Q: What does harmonic transition-state theory on optB88-vdW//rev-vdW-DF2 give for the reaction CHNH* → CH* + NH* on Al-terminated RuAl(100) (remark: the same calculation in rev-vdW-DF2 missed its lab check on barriers)?
A: The log10 of the forward rate constant in s⁻¹ (200 °C) is 0.6, the log10 of the forward rate constant in s⁻¹ (300 °C) is 2.8, the log10 of the forward rate constant in s⁻¹ (400 °C) is 4.4 and the log10 of the backward rate constant in s⁻¹ (300 °C, per site at unit coverages) is 5.6.

Task: estimate the rev-vdW-DF2 result for Si in place of one W atom 3.1 Å below the Si-terminated tetragonal WSi2(112) surface (Si relaxes off the site) (remark: this method missed its lab check on pure metals; a host atom moved far off its site).
Answer: substitution energy (Si taken from solid Si, W returned to solid W) 2.86 eV and segregation energy (from the like site 5.1 Å deep, negative if this site is favored) -0.64 eV

Task: estimate the HSE06-D3(BJ)//r²SCAN+rVV10 result for the reaction Al* + F* + Hhfac(g) → Al(hfac)* + HF(g) at a top Al atom (originally bonded to 5 F) on fivefold-coordinated site on the α-AlF3 (01-12) surface (1.92 nm² cell) (remark: not checked against measurements).
Answer: reaction energy of the ligand's uptake -0.93 eV

Task: estimate the RPBE//rev-vdW-DF2 result for the bond scission of adsorbed HCHO that gives HCO* and H* on copper (111) (remark: the reactant is unbound in this method, so this means little).
Answer: activation barrier from the adsorbed reactant 0.72 eV

Q: What does r²SCAN+rVV10 give for layered hexagonal Al0.83Sc0.17N doped with 2.08 cat% Gd, held flat (stress-free, one quasi-random Al39Sc8GdN48 cell) (remark: not checked against measurements)?
A: The lattice constant a is 3.377 Å and the lattice constant c is 4.239 Å.

Task: estimate the ωB97M(2)//PBE0-D3(BJ) result for the gas-phase reaction Si(NMe2)(OiPr)3 → Si(NMe2)(OiPr)2 + OiPr (remark: not checked against measurements).
Answer: bond dissociation enthalpy at 298 K 525.5 kJ/mol

Q: What does HSE06 on r²SCAN geometries give for an O atom (bonded to 1 In, 1 Ga and 1 Zn; 3.97 Å from the defect) at an O vacancy holding one H (charge +1; as H on metal; the missing O was bonded to 2 In, 1 Ga and 1 Zn; nearest metals In at 2.0 Å, Zn at 2.1 Å, Ga at 2.2 Å, In at 2.8 Å and Zn at 3.2 Å) in amorphous InGaZnO4 (remark: such values missed their lab check; a learned potential made the glass)?
A: The quadrupole coupling C_Q of ¹⁷O is 4.48 MHz.

Task: estimate the scalar-relativistic r²SCAN result for a single gas-phase pair of neutral Co and Au atoms (lowest electronic state found).
Answer: energy of the next electron configuration found above the lowest (2 Å apart) 0.11 eV and energy of the next electron configuration found above the lowest (2.2 Å apart) 0.09 eV